Simulation summary

Compound  Symmetry  System  observed  Functional  Remark  Computed energy gap [eV]
rhombohedral LiCdSeH  No. 166  -  -  PBEsol0  -  3.43
tetragonal CuHg2AlSe4  No. 121  -  -  B3PW91  -  1.11
YCoC  P42/mmc  -  band gap 0 eV (a metal, no gap)  r2SCAN+rVV10  -  0.00
tetragonal PbCdTeSe  No. 123  -  -  DFT-r2SCAN  -  0.00
tetragonal EuCo4P3  No. 123  +2% biaxial strain in the (001) plane  -  DFT-HSE06  -  0.00
HfPd6Sn  P4/mmm  on the lattice of HfRh6Sn  -  vdW-DF2  -  0.00
C17H22O5S  P1  at 3 GPa  -  HSE06+D3(BJ)  -  4.53
orpiment (As2S3)  No. 14  -  band gap 2.5 eV (monoclinic)  r2SCAN+D3(BJ)  -  2.14
RbPuCO5  P63/mmc  -  -  DFT-HSE06  -  4.48
rhombohedral In2Ga4AlP7  No. 160  at 3 GPa  -  DFT-PBEsol  -  1.11
tetragonal Ta3W2  No. 139  -  -  DFT-PBEsol  -  0.00
orthorhombic ordered Sn0.1Ge0.3Si0.6  No. 44  +2.25% shear strain between [001] and [010]  -  DFT-HSE06  -  0.69
Mg2Ge2P3As  C2  -  -  MN15-L  -  1.68
trigonal Ta2WVTe8  No. 156  -0.8% biaxial strain in the (0001) plane  -  DFT-HSE06  -  0.00
monoclinic Mg2Ta3O8  No. 12  on the lattice of Mg2V3O8  -  DFT-HSE06  doubtful: a missing or small moment may come from starting with too little spin, or none  0.00
monoclinic CrPt2  No. 8  on the lattice of CrIr2  -  DFT-HSE06  -  0.00
tetragonal Fe4N3  No. 139  no spin  -  DFT-r2SCAN  -  0.00
rhombohedral FeMn3Ni3  No. 160  +1.6% uniaxial strain along [0001], other dimensions held  -  DFT-r2SCAN  -  0.00
orthorhombic Ca2GdIr  No. 63  -  -  r2SCAN+SOC  -  0.00
RbScGaF7  Amm2  -1.2% uniaxial strain along [001]  -  DFT-HSE06  -  7.24
CaTiF6  Fm-3m  -  -  DD-r2SCANH  -  10.78
C3H6N8O6  P-1  at 2 GPa  -  PBEsol+D3(BJ)  -  1.79
cubic LuRuZn4  No. 216  -  -  WC  -  0.00
monoclinic ordered Ga0.8Al0.2Sb  No. 8  +1.5% uniaxial strain along [0001], other dimensions held  Ga0.8Al0.2Sb (alloy, F-43m): band gap 0.94 eV (300 K, cast ingot, p-type 8.6e17 to 2.8e18 cm-3, optical)  DFT-r2SCAN  -  0.40